Crystal; Space group; System; Theory; Remark; Result; observed
iridium oxide (101)/cubic copper(I) iodide (110); -; -; r²SCAN+rVV10; -; "minimum interfacial distance 1.84 Å; interface dipole Δ 0.753 eV"; -
Ti5B6; No. 65; partner: MgO(001); r²SCAN; -; "work of adhesion to MgO(001) (r2SCAN) 1.39 J m⁻²; wetting ratio on MgO(001) (r2SCAN) 0.32"; -
ferroelectric orthorhombic hafnium oxide (100)/barium telluride (100); -; -; r²SCAN+rVV10; -; "ideal work of separation 0.853 J m⁻²; minimum interfacial distance 2.81 Å; interface dipole Δ 1.04 eV"; -
nickel carbide (01-12)/AlGaN2(010) [wurtzite (10-10)]; -; -; r²SCAN+rVV10 with HSE06 band edges; this method failed a lab check: a barrier's change between two metals on one substrate; "Ec − EF at the interface 2.08 eV; EF − Ev at the interface 2.31 eV"; -
Fd-3m ZnGa2O4(111) on F-43m SiC(111)B, fit 3; -; -; r²SCAN+rVV10; -; "ideal work of separation 3.38 J m⁻²; minimum interfacial distance 1.65 Å; interface dipole Δ -2.84 eV"; -
calcium fluoride (110)/magnesium silicon nitride (010) heterointerface; -; -; r²SCAN+rVV10 with HSE06 band edges; -; "ΔEv (film relative to the substrate) -3.45 eV; ΔEc (film relative to the substrate) 0.456 eV"; -
LiTa4N3; R-3m; -; r²SCAN; -; formation energy per atom -1.00 eV atom⁻¹; -
B2 CoAl; Pm-3m; -; r²SCAN; -; "shear modulus G 137 GPa; Young's modulus 327 GPa"; Young's modulus = 294 GPa (B2)
Zr2Al4C5; R-3m; -; r²SCAN; -; net magnetic moment μ 0.00 μ_B/atom; -
LaCu2(10-10)/magnesium antimonate (101); -; -; r²SCAN+rVV10; -; "minimum interfacial distance 1.95 Å; interface dipole Δ -2.08 eV"; -
I4/mmm Sr2TiO4(001) on P4/nmm SnO(001); -; -; r²SCAN+rVV10; -; "ideal work of separation 0.359 J m⁻²; minimum interfacial distance 3.64 Å; interface dipole Δ -0.206 eV"; -
C2/m Pt3Si(10-1) on Cc Cu2GeSe3(010); -; -; r²SCAN+rVV10; -; "minimum interfacial distance 2.30 Å; interface dipole Δ 0.347 eV"; -
Fd-3m TiW(110) [bcc (110)] on Fm-3m KBr(100), fit 2; -; -; r²SCAN+rVV10 with HSE06 band edges; this method failed a lab check: a barrier's change between two metals on one substrate; "Ec − EF at the interface 0.969 eV; EF − Ev at the interface 4.55 eV"; -
nickel disilicide (111)/beryllium oxide (11-20); -; -; r²SCAN+rVV10; -; "minimum interfacial distance 1.86 Å; interface dipole Δ 1.01 eV"; -
P63/mmc Ti2AlN(0001) on P63mc AlN(0001)A, fit 3; -; -; r²SCAN+rVV10; -; "minimum interfacial distance 1.98 Å; interface dipole Δ -0.220 eV"; -
BeGeN2; No. 26; -; r²SCAN; -; "mass per unit volume 4.93 g/cm3; decomposition energy ΔEd (compound minus competing phases) -168 meV/atom; cohesive energy Ec 5.06 eV atom⁻¹"; -